Computed values

We ran HSE on tetragonal GeSi$_4$C$_5$ in No. 82 and found that its calculated smallest direct gap is 2.987 eV.